Task: estimate the scalar-relativistic r2SCAN result for an isolated pair of neutral Sn and Bi atoms (lowest electronic state found).
Answer: highest occupied orbital energy (1.5 Å apart) -4.28 eV, highest occupied orbital energy (1.6 Å apart) -4.62 eV, highest occupied orbital energy (1.8 Å apart) -5.19 eV, highest occupied orbital energy (2 Å apart) -5.65 eV, highest occupied orbital energy (2.2 Å apart) -5.65 eV and highest occupied orbital energy (2.4 Å apart) -5.36 eV

Q: What does scalar-relativistic r2SCAN give for a neutral F atom interacting with a neutral V atom in vacuum (lowest electronic state identified)?
A: The highest occupied orbital energy (0.125 Å apart) is -3.63 eV, the highest occupied orbital energy (0.15 Å apart) is -3.58 eV, the highest occupied orbital energy (0.2 Å apart) is -3.53 eV, the highest occupied orbital energy (0.25 Å apart) is -3.65 eV, the highest occupied orbital energy (0.3 Å apart) is -4.11 eV and the highest occupied orbital energy (0.35 Å apart) is -4.27 eV.

Q: What does scalar-relativistic r2SCAN give for a neutral O atom interacting with a neutral Zn atom in vacuum (lowest electronic state identified)?
A: The highest occupied orbital energy (0.125 Å apart) is -4.84 eV, the highest occupied orbital energy (0.15 Å apart) is -5.73 eV, the highest occupied orbital energy (0.2 Å apart) is -5.46 eV, the highest occupied orbital energy (0.25 Å apart) is -4.95 eV, the highest occupied orbital energy (0.3 Å apart) is -4.59 eV and the highest occupied orbital energy (0.35 Å apart) is -7.48 eV.

Task: estimate the scalar-relativistic r2SCAN result for a neutral Y atom interacting with a neutral In atom in vacuum (lowest electronic state identified).
Answer: highest occupied orbital energy (1.3 Å apart) -3.38 eV, highest occupied orbital energy (1.4 Å apart) -3.55 eV, highest occupied orbital energy (1.5 Å apart) -3.43 eV, highest occupied orbital energy (1.6 Å apart) -3.33 eV, highest occupied orbital energy (1.8 Å apart) -3.78 eV and highest occupied orbital energy (2 Å apart) -3.62 eV

Task: estimate the scalar-relativistic r2SCAN result for a neutral Mn atom interacting with a neutral Ni atom in vacuum (lowest electronic state identified).
Answer: highest occupied orbital energy (0.25 Å apart) -6.31 eV, highest occupied orbital energy (0.3 Å apart) -5.46 eV, highest occupied orbital energy (0.35 Å apart) -4.45 eV, highest occupied orbital energy (0.4 Å apart) -5.13 eV, highest occupied orbital energy (0.45 Å apart) -4.73 eV and highest occupied orbital energy (0.5 Å apart) -4.60 eV

Task: estimate the scalar-relativistic r2SCAN result for a neutral Mn atom interacting with a neutral Co atom in vacuum (lowest electronic state identified).
Answer: highest occupied orbital energy (2 Å apart) -3.72 eV

Q: What does scalar-relativistic r2SCAN give for a neutral He atom interacting with a neutral Ne atom in vacuum (lowest electronic state identified)?
A: The highest occupied orbital energy (0.6 Å apart) is -4.22 eV, the highest occupied orbital energy (0.7 Å apart) is -4.03 eV, the highest occupied orbital energy (0.8 Å apart) is -4.31 eV, the highest occupied orbital energy (0.9 Å apart) is -5.41 eV, the highest occupied orbital energy (1 Å apart) is -6.96 eV and the highest occupied orbital energy (1.1 Å apart) is -8.51 eV.

Task: estimate the scalar-relativistic r2SCAN result for a neutral Sb atom interacting with a neutral La atom in vacuum (lowest electronic state identified).
Answer: highest occupied orbital energy (0.8 Å apart) -3.56 eV, highest occupied orbital energy (0.9 Å apart) -3.32 eV, highest occupied orbital energy (1 Å apart) -3.12 eV, highest occupied orbital energy (1.1 Å apart) -2.59 eV, highest occupied orbital energy (1.2 Å apart) -2.94 eV and highest occupied orbital energy (1.3 Å apart) -2.86 eV

Task: estimate the scalar-relativistic r2SCAN result for a neutral Cr atom interacting with a neutral Ni atom in vacuum (lowest electronic state identified).
Answer: highest occupied orbital energy (0.6 Å apart) -2.61 eV, highest occupied orbital energy (0.7 Å apart) -4.25 eV, highest occupied orbital energy (0.8 Å apart) -4.33 eV, highest occupied orbital energy (0.9 Å apart) -4.35 eV, highest occupied orbital energy (1 Å apart) -3.52 eV and highest occupied orbital energy (1.1 Å apart) -3.37 eV

Q: What does scalar-relativistic r2SCAN give for a neutral Ne atom interacting with a neutral Ru atom in vacuum (lowest electronic state identified)?
A: The highest occupied orbital energy (1.8 Å apart) is -3.85 eV, the highest occupied orbital energy (2 Å apart) is -4.14 eV, the highest occupied orbital energy (2.2 Å apart) is -4.17 eV, the highest occupied orbital energy (2.4 Å apart) is -4.19 eV, the highest occupied orbital energy (2.6 Å apart) is -4.21 eV and the highest occupied orbital energy (2.8 Å apart) is -4.23 eV.

Q: What does scalar-relativistic r2SCAN give for a neutral Fe atom interacting with a neutral In atom in vacuum (lowest electronic state identified)?
A: The highest occupied orbital energy (0.7 Å apart) is -4.85 eV, the highest occupied orbital energy (0.8 Å apart) is -4.83 eV, the highest occupied orbital energy (0.9 Å apart) is -4.84 eV, the highest occupied orbital energy (1 Å apart) is -5.29 eV, the highest occupied orbital energy (1.1 Å apart) is -5.48 eV and the highest occupied orbital energy (1.2 Å apart) is -4.56 eV.

Q: What does scalar-relativistic r2SCAN give for a neutral Mo atom interacting with a neutral Hf atom in vacuum (lowest electronic state identified)?
A: The highest occupied orbital energy (0.8 Å apart) is -5.43 eV, the highest occupied orbital energy (0.9 Å apart) is -5.53 eV, the highest occupied orbital energy (1 Å apart) is -5.04 eV, the highest occupied orbital energy (1.1 Å apart) is -4.77 eV, the highest occupied orbital energy (1.2 Å apart) is -4.64 eV and the highest occupied orbital energy (1.3 Å apart) is -4.03 eV.